| Crystal | Space group | Theory | Formation enthalpy [eV atom⁻¹] |
|---|---|---|---|
| Sc3B4 | Immm | r2SCAN+rVV10 | -0.7 |
| InTe3 | Cmcm | rev-vdW-DF2 | -0.1 |
| ordered Mg0.25Cd0.75Se | Pmn2_1 | r2SCAN+rVV10 | -0.9 |
| SrTi2Bi2O | P4/mmm | r²SCAN | -1.4 |
| FeTi2O2(PO4)2 | P2_1/c | r2SCAN+U | -2.7 |
| K24Ag7InF48 | P-1 | r²SCAN | -2.4 |
| LuPdGa2 | Cmcm | r²SCAN | -0.8 |
| Mg2PN3 | Cc | r²SCAN | -1.0 |
| Ba2Sc2Ge2O | I4/mmm | r2SCAN+rVV10 | -1.6 |
| Cd16Zn8TeSe16S7 | Pm | HSEsol | -0.8 |
| Ca3Al2P4 | C2/c | r²SCAN | -1.2 |
| FePd9Ga2 | P4/mmm | r²SCAN | -0.4 |